| compound | space group | system | method | result |
|---|---|---|---|---|
| V2AlC | R3m, No. 160 | - | BEEF-vdW | (ρλ)_ab 8.831 10⁻¹⁶ Ω m²; c-axis resistivity–mean free path product 32.50 10⁻¹⁶ Ω m²; energy relative to the P63/mmc phase 14.07 meV atom⁻¹ |
| α-Al | - | -1.2% strain applied along the [111] axis | OFR2 | (ρλ)_ab 4.968 10⁻¹⁶ Ω m²; c-axis resistivity–mean free path product 5.353 10⁻¹⁶ Ω m²; energy relative to the unstrained structure 1.071 meV atom⁻¹; uniaxial stress σ (positive in tension) -1.436 GPa |
| Zn2AuCu | P4/mmm, No. 123 | - | r2SCAN meta-GGA | (ρλ)_ab 8.354 10⁻¹⁶ Ω m²; c-axis resistivity–mean free path product 8.618 10⁻¹⁶ Ω m² |
| YTiRuAg | P4mm, No. 99 | same cell size and shape as YScRuAg | r2SCAN meta-GGA | (ρλ)_ab 13.32 10⁻¹⁶ Ω m²; c-axis resistivity–mean free path product 14.79 10⁻¹⁶ Ω m² |
| Ba2ZnCu | P4/mmm, No. 123 | - | DFT (PBEsol) | (ρλ)_ab 10.49 10⁻¹⁶ Ω m²; c-axis resistivity–mean free path product 11.08 10⁻¹⁶ Ω m²; Poisson's ratio νH in the Hill approximation 0.258; longitudinal wave velocity of the polycrystalline aggregate 2.857 km/s; aggregate shear-wave velocity VS 1.631 km/s; Debye characteristic temperature from elastic data 173.4 K |
| La2Ni3Si | P-6m2, No. 187 | - | DFT (PBEsol) | (ρλ)_ab 16.02 10⁻¹⁶ Ω m²; c-axis resistivity–mean free path product 31.09 10⁻¹⁶ Ω m²; Poisson's ratio νH in the Hill approximation 0.361; longitudinal wave velocity of the polycrystalline aggregate 4.474 km/s; aggregate shear-wave velocity VS 2.087 km/s; Debye characteristic temperature from elastic data 261.8 K |
| TiPt2In | P4/mmm, No. 123 | - | DFT (PBEsol) | (ρλ)_ab 12.26 10⁻¹⁶ Ω m²; c-axis resistivity–mean free path product 14.72 10⁻¹⁶ Ω m² |
| PtAu3 | P4/mmm, No. 123 | - | r2SCAN meta-GGA | (ρλ)_ab 8.607 10⁻¹⁶ Ω m²; c-axis resistivity–mean free path product 11.01 10⁻¹⁶ Ω m² |
| LaCu3 | R-3m, No. 166 | same cell size and shape as SrCu3 | DFT (PBEsol) | (ρλ)_ab 10.38 10⁻¹⁶ Ω m²; c-axis resistivity–mean free path product 15.81 10⁻¹⁶ Ω m² |
| IrPd3 | I4/mmm, No. 139 | - | DFT (PBEsol) | (ρλ)_ab 5.430 10⁻¹⁶ Ω m²; c-axis resistivity–mean free path product 8.812 10⁻¹⁶ Ω m² |
| CuNiZn2 | P4/mmm, No. 123 | - | DFT (PBEsol) | (ρλ)_ab 7.329 10⁻¹⁶ Ω m²; c-axis resistivity–mean free path product 6.772 10⁻¹⁶ Ω m² |
| NbRhPtAg | I-4m2, No. 119 | - | r2SCAN meta-GGA | (ρλ)_ab 14.87 10⁻¹⁶ Ω m²; c-axis resistivity–mean free path product 9.019 10⁻¹⁶ Ω m² |